{"compound": "cubic TaNb2W", "space_group": "F-43m, No. 216", "method": "DFT (r2SCAN)", "number of electrons in occupied 5d states per Ta atom": 4.0, "Ta 5d-band center vs. EF (occupied states) [eV]": -1.83, "number of electrons in occupied 4d states per Nb atom": 4.3, "Nb 4d-band center vs. EF (occupied states) [eV]": -1.82, "number of electrons in occupied 5d states per W atom": 4.9, "W 5d-band center vs. EF (occupied states) [eV]": -1.90}
{"compound": "YBiO4", "space_group": "C2/c", "method": "DFT (r2SCAN)", "number of electrons in occupied 4d states per Y atom": 1.1, "yttrium 4d band centre (filled states only, valence band top at zero) [eV]": -2.40, "number of electrons in occupied 6s states per Bi atom": 1.0, "bismuth 6s band centre (filled states only, valence band top at zero) [eV]": -8.56, "number of electrons in occupied 6p states per Bi atom": 1.1, "bismuth 6p band centre (filled states only, valence band top at zero) [eV]": -3.85}
{"compound": "hexagonal GdCu2Zn3", "space_group": "P6/mmm, No. 191", "method": "DFT (r2SCAN)", "number of electrons in occupied 3d states per Zn atom": 10, "Zn 3d-band center vs. EF (occupied states) [eV]": -7.46}
{"compound": "SrZrGe2O7", "space_group": "C2", "method": "DFT (r2SCAN)", "number of electrons in occupied 4d states per Zr atom": 1.7, "zirconium 4d band centre (filled states only, valence band top at zero) [eV]": -2.84, "number of electrons in occupied 4s states per Ge atom": 0.5, "germanium 4s band centre (filled states only, valence band top at zero) [eV]": -6.79, "number of electrons in occupied 4p states per Ge atom": 1.0, "germanium 4p band centre (filled states only, valence band top at zero) [eV]": -3.70}
{"compound": "ScPd2Si2", "space_group": "I4/mmm", "method": "DFT (r2SCAN)", "number of electrons in occupied 3d states per Sc atom": 1.8, "Sc 3d-band center vs. EF (occupied states) [eV]": -1.98, "number of electrons in occupied 4d states per Pd atom": 9.3, "Pd 4d-band center vs. EF (occupied states) [eV]": -4.14, "number of electrons in occupied 3p states per Si atom": 3.0, "Si 3p-band center vs. EF (occupied states) [eV]": -3.93}
{"compound": "NiZr2Se4", "space_group": "Cm", "method": "DFT (r2SCAN)", "number of electrons in occupied 3d states per Ni atom": 8.9, "Ni 3d-band center vs. EF (occupied states) [eV]": -1.87, "number of electrons in occupied 4d states per Zr atom": 2.8, "number of electrons in occupied 4p states per Se atom": 4.5, "Se 4p-band center vs. EF (occupied states) [eV]": -3.92}
{"compound": "trigonal Rb3CaMn2F9", "space_group": "P-3m1, No. 164", "method": "r²SCAN+U", "number of electrons in occupied 4p states per Rb atom": 6.0, "rubidium 4p band centre (filled states only, valence band top at zero) [eV]": -9.64, "number of electrons in occupied 3d states per Mn atom": 5.1, "manganese 3d band centre (filled states only, valence band top at zero) [eV]": -1.53, "number of electrons in occupied 2p states per F atom": 5.8, "fluorine 2p band centre (filled states only, valence band top at zero) [eV]": -3.83}
{"compound": "tetragonal HfSbAs", "space_group": "P4/nmm, No. 129", "method": "DFT (r2SCAN)", "number of electrons in occupied 5d states per Hf atom": 3.2, "Hf 5d-band center vs. EF (occupied states) [eV]": -2.92, "number of electrons in occupied 5s states per Sb atom": 1.6, "Sb 5s-band center vs. EF (occupied states) [eV]": -9.44, "number of electrons in occupied 5p states per Sb atom": 3.5, "Sb 5p-band center vs. EF (occupied states) [eV]": -2.91}
{"compound": "tetragonal La2YGaO", "space_group": "P4/mmm, No. 123", "method": "DFT (r2SCAN)", "number of electrons in occupied 4s states per Ga atom": 1.2, "Ga 4s-band center vs. EF (occupied states) [eV]": -5.94, "number of electrons in occupied 4p states per Ga atom": 2.2, "Ga 4p-band center vs. EF (occupied states) [eV]": -1.56, "number of electrons in occupied 2p states per O atom": 4.7, "O 2p-band center vs. EF (occupied states) [eV]": -5.91}
{"compound": "Cr2Pd8Ge", "space_group": "Immm", "method": "DFT (r2SCAN)", "number of electrons in occupied 4p states per Ge atom": 2.6, "Ge 4p-band center vs. EF (occupied states) [eV]": -4.35}
{"compound": "cubic HfIrCuSn", "space_group": "F-43m, No. 216", "method": "DFT (r2SCAN)", "number of electrons in occupied 5d states per Hf atom": 3.2, "hafnium 5d band centre (filled states only, valence band top at zero) [eV]": -3.05, "number of electrons in occupied 5d states per Ir atom": 8.1, "iridium 5d band centre (filled states only, valence band top at zero) [eV]": -3.19, "number of electrons in occupied 3d states per Cu atom": 9.8, "copper 3d band centre (filled states only, valence band top at zero) [eV]": -3.45}
{"compound": "rhombohedral Cu2Ti3Nb(PO4)6", "space_group": "R3, No. 146", "method": "r²SCAN+U", "number of electrons in occupied 3p states per P atom": 1.0, "phosphorus 3p band centre (filled states only, valence band top at zero) [eV]": -8.05, "number of electrons in occupied 2p states per O atom": 5.0, "oxygen 2p band centre (filled states only, valence band top at zero) [eV]": -5.82}